amorphous In-Ga-Zn oxide (In:Ga:Zn = 2:1:1), O atom (bonded to 2 In and 1 Ga; 3.15 Å from the defect) at interstitial H (charge -1; as a hydroxyl; nearest metals Ga at 2.4 Å, In at 2.7 Å, In at 2.7 Å, In at 2.8 Å and In at 2.8 Å) by r2SCAN (remark: not checked against measurements; a learned potential made the glass; metals trap two of the electrons, and in HSE06 such forms are almost never as stable as charge +1; without the cell's charged background, about 0.2 eV higher per unit of positive charge; with the core hole its sign may differ) -> initial-state O 1s core-level binding energy shift relative to the O average in the defect-free film -0.31 eV, change in the atom's initial-state O 1s binding energy on introducing the defect -0.16 eV
the gas-phase reaction IrF5 + H2 → IrHF4 + HF by transition-state theory on r²SCAN-D4//PBE0-D3(BJ) (remark: not checked against measurements; oxidative addition wasn't searched) -> log10 of the effective first-order rate constant in s⁻¹ for 100 Pa of coreactant at 200 °C 4.4, log10 of the effective first-order rate constant in s⁻¹ for 100 Pa of coreactant at 300 °C 4.2, log10 of the effective first-order rate constant in s⁻¹ for 100 Pa of coreactant at 400 °C 4.1
Ru(0001) + 4.0 Cl nm⁻² (terrace), etch step *RuCl + *Cl → RuCl2(g) (the Ru is an adatom, and takes Cl from the terrace), surface unit cell of 1.01 nm² by rev-vdW-DF2//r²SCAN+rVV10 (remark: not checked against measurements; a higher saddle may lie on the way) -> E<sub>act</sub> 0.48 eV
CH<sub>3</sub>C(CH<sub>2</sub>)(CH<sub>3</sub>)N* fragmentation step giving CH<sub>3</sub>C(CH<sub>3</sub>)N* + CH<sub>2</sub>* on an Mo(110) slab by rev-vdW-DF2 (remark: not checked against measurements) -> energy of reaction with all species adsorbed separately -0.21 eV
gas-phase reaction cyclo[CH2CH2CH2CH2CHCH] → chd + H2, chd: 1,3-cyclohexadiene by ωB97M-V//PBE0-D3(BJ) (remark: this method missed its lab check on main-group barriers) -> enthalpy barrier at 298 K for one step 259.9 kJ mol⁻¹
pseudomorphic Si<sub>0.75</sub>Ge<sub>0.25</sub>(001)-2×1 on the Si lattice (−1.0% strain), with co-adsorbed H on sites surrounding the reaction site, reaction SiH2Cl2(g) → SiH2Cl* + Cl* (dissociative adsorption; SiH2Cl goes to the Ge atom and Cl to the Si atom) at the two atoms of one dimer (bare Si and bare Ge), surface cell area 2.36 nm² by transition-state theory on r²SCAN+rVV10 (remark: this method missed its lab check on barriers; a barrierless path may exist; one random arrangement of the alloy) -> common logarithm of the rate constant in s⁻¹ for the adsorbed reactant to cross the barrier at 800 °C 11.1, common logarithm of the rate constant in s⁻¹ for the adsorbed reactant to cross the barrier at 1000 °C 11.2
N vacancy close to the Si<sub>3</sub>N<sub>4</sub>/Al<sub>0.25</sub>Ga<sub>0.75</sub>N interface for the two polar orientations of Al<sub>0.25</sub>Ga<sub>0.75</sub>N, 4.0 Å deep in a-Si<sub>3</sub>N<sub>4</sub> on N-face Al<sub>0.25</sub>Ga<sub>0.75</sub>N (000-1), interface 2, 3 Si neighbours by HSE06 (remark: one site in one model; one charge is only metastable; this method missed its lab check; includes rebonding) -> Franck–Condon (vertical) charge transition level, 0 → +1, above the Al<sub>0.25</sub>Ga<sub>0.75</sub>N valence band edge 2.17 eV, E<sub>relax</sub> after vertical transition (0 → +1) 1.75 eV, mass-weighted displacement ΔQ between charge states +1 and 0 6.5 amu^½ Å
tetragonal SrTiO<sub>3</sub>, Al on the Ti site, charge +1, spin 1, about C1 symmetry, nucleus: O with 2 Ti at 1.96 Å and 2 Sr at 2.62 to 2.71 Å, 2.71 Å from the atom with the most spin, mean of 2 alike by HSE06 (remark: some of the distortion may be the host's own) -> ¹⁷O principal hyperfine coupling constant (smallest in magnitude) 0.30 MHz, principal component of A(¹⁷O) with the second-largest magnitude 0.38 MHz, ¹⁷O principal hyperfine coupling constant (largest in magnitude) -15.1 MHz, core contribution to the ¹⁷O Fermi contact term 4.41 MHz
a-InGaZnO<sub>4</sub>, H atom (neighbours Zn at 1.90 Å (which has 4 O), In at 1.91 Å (4 O); nearest O at 2.70 and 2.75 Å) at an O vacancy holding one H (charge +1; as H on metal; the missing O was bonded to 1 In, 2 Ga and 1 Zn; nearest metals Zn at 2.0 Å, Ga at 2.2 Å, In at 2.3 Å, Zn at 3.3 Å and Ga at 3.4 Å) by LAK on r²SCAN geometries (remark: such values missed their lab check, which had only other elements; a learned potential made the glass; includes a lasting rearrangement of the glass) -> C_Q(²H) 0.048 MHz, electric field gradient asymmetry parameter 0.09
monoclinic HfO<sub>2</sub>, O-site vacancy neighboring F on the O site, O sites with 3 Hf ligands, mean bond length 2.08 Å, and 3 Hf ligands, mean bond length 2.08 Å, net spin moment 1 μB when the charge is +2 and 0 μB when it is +1, metastable geometry at charge +1 by HSE06 (remark: the pair isn't bound at some charges; the host also self-traps holes; such values missed their lab check) -> PL FWHM (0 K, hole capture, initial charge +1) 0.49 eV
F on O's site in amorphous In-Ga-Zn oxide (In:Ga:Zn = 2:2:1), charge +1, as a fluoride ion, with F bonded to In at 2.16 Å, In at 2.26 Å, In at 2.40 Å by r2SCAN (remark: a learned potential made the glass) -> ω<sub>max</sub> of the defect (harmonic, host fixed) 362 cm-1, net Bader charge of that fluorine atom -0.79 e
cubic zinc telluride (ZnTe) (space group F-43m), Te-site Cl at the (111) ISF, q = +1 by HSE06 on r²SCAN geometries (remark: not checked against measurements) -> dopant segregation energy at the site closest to the fault plane, taken from the side of the polar fault with the lower dopant energy, negative values meaning segregation is favored -0.006 eV
otherwise H-covered Si(001)-2×1, with one Sb atom just under the site, reaction Cl* + H* → HCl(g) (recombinative desorption) at neighbouring atoms of two dimers in one row (Si-Cl and Si-H), 2.36 nm² cell by HSE06-D3(BJ)//r²SCAN+rVV10 (remark: r2SCAN+rVV10 missed its lab check on barriers) -> E<sub>act</sub> 1.88 eV, reverse activation barrier measured from the adsorbed final state 0.06 eV
B11 ZrAg (space group P4/nmm), r2SCAN structure by r²SCAN + Boltzmann transport with a constant mean free path (remark: this method missed its lab check) -> Hall carrier density at 295 K from the absolute value of the average Hall coefficient 6.67 ×10²² cm⁻³, Hall mobility at 295 K divided by the mean free path in nm 0.702 cm²/(V s)
the gas-phase reaction Si(CH3)3(OCH3) + Si(OH)(NH2)3 → Si(CH3)3(OSi(NH2)3) + CH3OH, second reactant: a molecular model of a silanol on nitride; surface modeled: silicon nitride by transition-state theory with Eckart tunneling on PBE0-D3(BJ)//ωB97X-D3(BJ) (remark: not checked against measurements) -> log10 k<sub>HPL</sub> at 100 °C (k in cm³/molecule/s) -31.4, log10 k<sub>HPL</sub> at 200 °C (k in cm³/molecule/s) -28.4, log10 k<sub>HPL</sub> at 300 °C (k in cm³/molecule/s) -26.3, log10 k<sub>HPL</sub> at 400 °C (k in cm³/molecule/s) -24.9
adsorbate-free Cu<sub>2</sub>O(111), ordered monolayer of the sulfonic acid C12H26O3S (R-SO3H → RSO3* + H*, R = dodecyl, H* on a surface anion), packing density 3.23 molecules/nm², 1 per supercell by optB88-vdW on rev-vdW-DF2 geometries (remark: this kind of calculation missed its lab check; such changes were mostly too negative; a non-stoichiometric surface may be more stable; includes a rearrangement of the surface) -> coating-induced work function change Δφ from the vacuum level shift under flat-band conditions -0.98 eV